Calculated properties

* gaseous RuCpH(CO)2⁺, doublet, cation of: dicarbonyl(cyclopentadienyl)hydridoruthenium: ωB97X-D3(BJ) Cp(centroid)–Ru–H angle 106 °